Q: What does DFT (PBEsol) give for Ru5Ta2V (Pbam)?
A: The mean density of states in a window of roughly ±0.4 eV centred on EF is 0.572 states/eV per atom.

Q: What does r2SCAN meta-GGA give for Br6CsGeSb (P312)?
A: The atomic volume is 41 A^3/atom.